Ga dangling bond (backed by two As and one O) with added O near the interface of Al2O3 on cation-terminated In0.5Ga0.5As(001), d = 0.4 Å into In₀.₅Ga₀.₅As, measured from interface 1 (Al₂O₃ on the upper, cation-terminated (001) face of In₀.₅Ga₀.₅As) by HISS (remark: one site in one model; one charge is only metastable; a lower structure may be missing; the passivant also bonds to other atoms; the same calculation in HSE06 missed its lab check) => E_t − E_v (+1/0), In₀.₅Ga₀.₅As 1.39 eV